Calculated properties

Compound	System	Method	Remark	Vertical level above valence band of orthorhombic HfO2 (charge -1 to -2) [eV]	Relaxation energy after the vertical transition (charge -1 to -2) [eV]	Vertical level above valence band of orthorhombic HfO2 (charge -2 to -1) [eV]	Relaxation energy after the vertical transition (charge -2 to -1) [eV]	Mass-weighted displacement ΔQ between the charge states (-1/-2) [amu^½ Å]
interstitial O near the interface of orthorhombic HfO2(100) on amorphous SiO2	6.2 Å into the amorphous SiO2 from interface 2, bonded to 2 Si at charge 0, bonded to 2 Si at charge -2	HSE06	one site in one model; a metastable level; the defect moves or rebonds away from this site; its depth differs with its charge; this method missed its lab check; includes rebonding	4.87	2.33	0.51	2.03	9.2